Calculated properties

r2SCAN run on Ga3AlAs3Sb (Amm2) finished: formation energy = -0.41 eV per atom